Calculated properties

| formula | symmetry | theory | modulus of elasticity in shear [GPa] | E-modulus [GPa] |
|---|---|---|---|---|
| ScHS | P-6m2, No. 187 | r²SCAN | 88 | 209 |
| P4S6 | F-43m | r²SCAN+rVV10 | 7 | 18 |
| YNb5C6 | C2/m | GGA-PBEsol | 197 | 479 |
| 6R-TaS2 | R3m | r²SCAN+rVV10 | 36 | 89 |
| Ba3LaZr2Ti2N8 | Pm | r²SCAN+rVV10 | 45 | 121 |
| Mg3In2GaAs3Se3 | Pm, No. 6 | r²SCAN | 24 | 62 |
| Sr3AgHBrF3 | Pmmn, No. 59 | r²SCAN | 22 | 57 |
| LiTi3N4 | Pm-3m, No. 221 | r²SCAN | 215 | 511 |
| W7N | C2/m, No. 12 | r²SCAN | 163 | 421 |
| Hf4InGaC2 | P-6m2, No. 187 | r²SCAN | 105 | 253 |
| SrLa2B15H2 | I4/mmm, No. 139 | r²SCAN | 103 | 242 |
| NiSeO4 | Cmcm | r²SCAN+U | 49.4 | 124 |
| La2Cu2O5 | Pbam | r²SCAN | 61 | 159 |
| LiIn3Se4 | Pm-3m | r²SCAN | 32 | 81 |
| alpha-LaB3O6 | - | r²SCAN | 56 | 147 |
| Ni3Sb | Pm-3m, No. 221 | r²SCAN | 71.4 | 190 |